Simulation summary

formula & symmetry & system & functional & E_form [eV] \\
\hline
Lu3ScO6 & R-3 & neutral Sc vacancy, site 3a at 0 0 0, Sc-rich & r2SCAN & 14.31 \\
BaErCuS3 & No. 63 & neutral vacancy on the S sublattice, S-rich growth conditions, 4c site at fractional coordinates (0, 0.94, 0.25) & r2SCAN & 4.16 \\
Y5Ru2 & No. 15 & neutral vacancy on the Y sublattice, 8f (0.22, 0.08, 0.32), under yttrium-rich growth conditions & r2SCAN & 2.53 \\
Ba2Bi2O5 & P21/c & neutral O vacancy, site 4e at 0.31 0.73 0.96, O-rich & r2SCAN & 3.45 \\